According to RPBE//rev-vdW-DF2, adsorbed TaNBr4 on ε-TaN(10-11) (N termination) (remark: the same calculation in rev-vdW-DF2 missed its lab check; some starts fell apart, so it may be short-lived) has a formation energy (against Ta(s), HBr(g), NH3(g) and H2(g)) of -6.64 eV.
According to HISS, O interstitial in amorphous In-Zn-O (In:Zn = 1:3) (at a site where it rests at charge 0 as a peroxide ion, with O bonded to Zn at 2.07 Å, In at 2.28 Å, In at 2.41 Å, and O bonded to Zn at 2.05 Å, Zn at 2.10 Å, In at 2.22 Å, Fermi level at the conduction band minimum, against ½O2) (remark: a learned potential made the glass; not checked against measurements, and a related check on crystals missed; one site in one model; includes a lasting rearrangement of the glass) has a formation energy (charge 0) of 0.74 eV.
According to rev-vdW-DF2, HfHNCl(ads) on HfN(100) with Hf/N termination (remark: this method missed its lab check) has a formation energy (against Hf(s), HCl(g), NH3(g) and H2(g)) of -3.53 eV.
According to optB88-vdW//rev-vdW-DF2, Si2 adsorbed on Mo(321) (remark: the same calculation in rev-vdW-DF2 missed its lab check; an adsorbate's atoms are at most weakly bonded to each other) has a formation energy (against SiH4(g) and H2(g)) of -3.08 eV.
At the rev-vdW-DF2 level, CN* on Ru(0001) at a CN precoverage of 3.9 nm⁻² (simulation cell of 1.02 nm² in the surface plane) (remark: this method missed its lab check on clean surfaces) shows a formation energy (against CH4(g), NH3(g) and H2(g)) of 2.20 eV and a change in adsorption energy from the clean surface (positive if weaker) of 0.52 eV.
According to RPBE//rev-vdW-DF2, CH3O adsorbate on RuAl(100), Al-terminated (remark: the same calculation in rev-vdW-DF2 missed its lab check) has a formation energy (against CH4(g), H2O(g) and H2(g)) of 0.24 eV.
At the RPBE//rev-vdW-DF2 level, BO adsorbate on NiSi2(111), Si-terminated (remark: the same calculation in rev-vdW-DF2 missed its lab check) shows a formation energy (against BH3(g), H2O(g) and H2(g)) of -0.87 eV.
At the rev-vdW-DF2 level, CH3CH2C adsorbate on Al3Ti(110), Al-terminated (remark: this method missed its lab check) shows a formation energy (against CH4(g) and H2(g)) of 2.42 eV.